CaNaK2Br5 (#36); r2SCAN+rVV10; VB1–VB2 splitting: 0.00 eV
CdAg3Na3Cl8 (#166); DFT-r2SCAN; VB1–VB2 splitting: 0.00 eV
Pb5(PO4)3F (P63/m); DFT-r2SCAN; VB1–VB2 splitting: 0.00 eV
SnSbO2Br (#63); DFT-r2SCAN; VB1–VB2 splitting: 0.00 eV
Cs2PoCl6 (#225); r2SCAN+rVV10; VB1–VB2 splitting: 0.46 eV
InTeS (P21/c); r2SCAN+rVV10; VB1–VB2 splitting: 0.00 eV
HfCd2PbO6 (#146); DFT-r2SCAN; VB1–VB2 splitting: 0.00 eV
BaBiSe2O6Cl (#36); DFT-r2SCAN; VB1–VB2 splitting: 0.00 eV